A Zn atom (neighbours O at 1.96, 1.96, 1.97 and 2.03 Å; nearest metal Zn at 2.87 Å) in amorphous multicomponent oxide with In, Ga and Zn cations in a mole ratio of 1:1:4 (quenched, defect-free, sample ID 3) was studied in r²SCAN ΔSCF (remark: not checked against measurements; a learned potential made the glass), where its core-level Zn 2p binding-energy shift (relative to its element's mean in the defect-free film) equals -0.03 eV.